Computed values

W/Mo(110) (single adatom) was studied in r2SCAN+rVV10, where its shortest distance to an Mo atom at the transition state of the lowest-barrier hop equals 2.35 angstrom, its height above the topmost atom of the clean surface at the saddle point of the lowest-barrier hop equals 1.83 angstrom, its Bader charge at the transition state of the lowest-barrier hop equals -0.18 e and its absolute Hirshfeld spin moment of the adatom at the saddle point of the easiest hop equals 0.00 μB.